Simulation summary

| crystal | space group | method | calculated electronic band gap [eV] |
|---|---|---|---|
| Au3NbTe4 | P-43m | r2SCAN | 1.19 |
| YAlSiS | P3m1 | GW (G0W0@r²SCAN) | 0.94 |